Calculated properties

* PtIn2 in Fm-3m: PBEsol calculated band gap 0.00 eV
* ZnTe: revPBE calculated band gap 1.42 eV [measured: band gap = 2.25 eV (sphalerite, at Γ)]
* RhNiAg2 in P4/mmm: WC calculated band gap 0.00 eV
* alpha-MoB$_2$, at 5 gigapascals: PBE calculated band gap 0.00 eV [measured: MoB2 (hexagonal, P6/mmm) at ambient pressure: band gap = 0 eV (metallic, no gap)]
* defect chalcopyrite CdGa$_2$Se$_4$: HSE06@PBE calculated band gap 2.26 eV [measured: band gap = 2.43 eV (single crystal, photoelectric measurements)]
* GaAl$_3$Sb$_4$ in P3m1: HSE06@PBE calculated smallest direct gap 1.067 eV
* BaAlSiH in P3m1: GW (G0W0@PBE) calculated smallest direct gap 1.643 eV
* AlB2-type MgB$_2$ in P6/mmm: PBEsol electrons' mean free path at 300 K 19.73 nm
* cubic Rb$_2$S: PBEsol shear modulus (Hill average) 8.02 GPa, Young's modulus (Hill average) 20.89 GPa, elastic constant C11 31.30 GPa, elastic constant C12 10.79 GPa, elastic constant C44 6.80 GPa
* OsS2 in Pnnm: optB88-vdW (remark: doubtful: the gap is so narrow that the bands may be crossed or inverted) calculated smallest direct gap 0.649 eV
* LiHF$_2$ in R$\bar{3}$m: PET-OMAD-S (machine-learned potential) elastic constant C44 10.01 GPa, Poisson's ratio (Hill average) 0.311
* Pd$_2$AuAgSn in P3m1: r2SCAN volume 18.9 Å³/atom
* fluorite-type AuGa$_2$, +3% uniaxial deformation along [001]: PBE+D4 density of states within about 0.2 eV of the Fermi level 0.312 states/eV per atom, mean Fermi velocity 10.98 10⁵ m/s, energy relative to the unstrained cell 2.618 meV/atom, uniaxial stress, positive in tension 1.306 GPa
* SiC in P3m1, +2% uniaxial deformation along [1$\bar{1}$00]: PBEsol lowest optical phonon at the zone centre (negative if imaginary) 172.4 cm⁻¹, mean lattice thermal conductivity at 300 K 268.5 W/(m K), lattice thermal conductivity across the c axis at 300 K 306.7 W/(m K), lattice thermal conductivity along the c axis at 300 K 191.9 W/(m K), mean lattice thermal conductivity at 300 K with a single isotope of each element 298.9 W/(m K) [measured: unstrained SiC (4H, P63mc): thermal conductivity = 345 W/(m K) (single crystal, along c, 300 K, semi-insulating); unstrained SiC (6H, P63mc): thermal conductivity = 490 W/(m K) (single crystal, in the basal plane, 300 K, high purity); unstrained SiC (α, P63mc): thermal conductivity = 500 W/(m K) (298 K)]
* AgAl in P$\bar{6}$m2: optB88-vdW (remark: without LO-TO splitting) highest zone-center phonon 234 cm-1
* δ′-NbN, (0001) plane strained biaxially by -1%: PBEsol resistivity at 300 K 14.7 μΩ cm [measured: unstrained NbN (fcc, Fm-3m): resistivity = 78 μΩ cm]
* tetragonal LaC2 in I4/mmm, -1% uniaxial strain along [110]: r2SCAN density of states within about 0.2 eV of the Fermi level 0.312 states/eV per atom, mean Fermi velocity 7.719 10⁵ m/s, Drude plasma energy (mean over directions) 5.946 eV, resistivity times mean free path, ρλ (mean over directions) 12.11 10⁻¹⁶ Ω m²
* Rb$_4$Br$_3$Cl in Pm$\bar{3}$m: PBEsol volume 39.0 Å³/atom
* Ca$_2$ZnP$_2$ in I4/mmm: PET-OMat-S (machine-learned potential) bulk modulus 41 GPa
* AlB2-type NbB2 in P6/mmm, +1% uniaxial strain along [0001]: r2SCAN resistivity times mean free path, ρλ (in the basal plane) 5.987 10⁻¹⁶ Ω m², resistivity times mean free path, ρλ (along c) 5.901 10⁻¹⁶ Ω m², energy relative to the unstrained cell 0.897 meV/atom, uniaxial stress, positive in tension 3.298 GPa
* Nb3WAl2C2 in P3m1: PET-MAD-S 1.6 (machine-learned potential) shear modulus (Hill average) 126.5 GPa, Young's modulus (Hill average) 309.9 GPa, elastic constant C11 335.8 GPa, elastic constant C12 102.5 GPa, elastic constant C13 116.4 GPa, elastic constant C33 345.2 GPa
* Ta$_2$MoN$_3$ in P$\bar{6}$m2: PBEsol bulk modulus 364 GPa
* AlB2-type ZrB$_2$ in P6/mmm: PBEsol density 6.191 g/cm³, mean distance to the nearest neighbour 2.058 Å, lattice constant a 3.157 Å, lattice constant c 3.508 Å, mean distance from the Zr site to its 12 nearest neighbours 2.529 Å [measured: density = 6.09 g/cm³ (hexagonal, from X-rays), a = 3.169, c = 3.532 Å (C32)]
* B2 MgLa in Pm-3m: r2SCAN electron-phonon coupling constant λ 0.629, electrons' mean free path at 300 K 2.921 nm